Simulation summary

Ga2InAs2Sb [Imm2], (001) biaxial strain, ε∥ = +2%, ε⊥ = 0
functional: PET-OMat-S (machine-learned potential)
wavenumber of the lowest-lying optical phonon at the Brillouin zone centre (negative if imaginary): 52.13 cm-1

PbSnSi2O8 [Pm]
functional: TPSS
orientationally averaged effective hole mass (harmonic average): 2.465 mₑ

FeSeS [Pmn21], (100)-plane biaxial strain: +2.4%
functional: PBE+rVV10L
remark: without LO-TO splitting
highest phonon wavenumber at q = 0 (without LO–TO splitting): 361 cm-1

BC2As [Pmm2], (100)-plane biaxial strain: +2%
functional: DFT (PBEsol)
wavenumber of the lowest-lying optical phonon at the Brillouin zone centre (negative if imaginary): 343.7 cm-1